{"formula": "IrRhCaP2", "sg": "P3221", "case": "193Ir Mössbauer spectroscopy", "xc": "r²SCAN", "Ir Mössbauer shift δ (w.r.t. Ir metal) [mm/s]": 0.37}
{"formula": "IrSc2Si2", "sg": "C2/m", "case": "193Ir Mössbauer spectroscopy", "xc": "r²SCAN", "Ir Mössbauer shift δ (w.r.t. Ir metal) [mm/s]": 0.35}
{"formula": "IrRuAcGe2", "sg": "I-4m2", "case": "193Ir Mössbauer spectroscopy", "xc": "r²SCAN", "Ir Mössbauer shift δ (w.r.t. Ir metal) [mm/s]": -0.47}
{"formula": "Cr2IrB2", "sg": "Pnnm", "case": "193Ir Mössbauer spectrum", "xc": "r²SCAN", "Ir Mössbauer shift δ (w.r.t. Ir metal) [mm/s]": 0.87}
{"formula": "IrCoCuS4", "sg": "Imma", "case": "193Ir Mössbauer spectroscopy", "xc": "r²SCAN", "Ir Mössbauer shift δ (w.r.t. Ir metal) [mm/s]": -0.28}
{"formula": "La2Ir2Pt2P3", "sg": "I-4m2", "case": "193Ir Mössbauer spectrum", "xc": "r²SCAN", "Ir Mössbauer shift δ (w.r.t. Ir metal) [mm/s]": -0.66}
{"formula": "CaIrB2O6", "sg": "R-3", "case": "193Ir Mössbauer spectroscopy", "xc": "r²SCAN", "Ir Mössbauer shift δ (w.r.t. Ir metal) [mm/s]": -1.37}
{"formula": "Ir4Ca3Ge13", "sg": "Pm-3n", "case": "193Ir Mössbauer spectroscopy", "xc": "r²SCAN", "Ir Mössbauer shift δ (w.r.t. Ir metal) [mm/s]": -0.12}
{"formula": "CuIrK2H6", "sg": "P-3m1", "case": "193Ir Mössbauer spectroscopy", "xc": "r²SCAN", "Ir Mössbauer shift δ (w.r.t. Ir metal) [mm/s]": 0.23}
{"formula": "PtIrCaSi2", "sg": "I-4m2", "case": "193Ir Mössbauer spectroscopy", "xc": "r²SCAN", "Ir Mössbauer shift δ (w.r.t. Ir metal) [mm/s]": -0.32}
{"formula": "NbRhIrZn", "sg": "F-43m", "case": "193Ir Mössbauer spectrum", "xc": "r²SCAN", "Ir Mössbauer shift δ (w.r.t. Ir metal) [mm/s]": 0.65, "quadrupole splitting (QS) at the Ir site [mm/s]": 0.00}
{"formula": "SmIr3B2", "sg": "P6/mmm", "case": "193Ir Mössbauer spectrum", "xc": "r²SCAN", "Ir Mössbauer shift δ (w.r.t. Ir metal) [mm/s]": 0.01}
{"formula": "IrTaSe4", "sg": "Cm", "case": "193Ir Mössbauer spectroscopy", "xc": "r2SCAN+rVV10", "Ir Mössbauer shift δ (w.r.t. Ir metal) [mm/s]": -0.62}
{"formula": "Mg13Ir", "sg": "C2/m", "case": "193Ir Mössbauer spectrum", "xc": "r²SCAN", "Ir Mössbauer shift δ (w.r.t. Ir metal) [mm/s]": -0.16}
{"formula": "IrFeK2O6", "sg": "Fm-3m", "case": "193Ir Mössbauer spectroscopy", "xc": "r²SCAN", "Ir Mössbauer shift δ (w.r.t. Ir metal) [mm/s]": 1.32}
{"formula": "IrGe13Si17P", "sg": "Pm", "case": "193Ir Mössbauer spectroscopy", "xc": "r²SCAN", "Ir Mössbauer shift δ (w.r.t. Ir metal) [mm/s]": 1.17}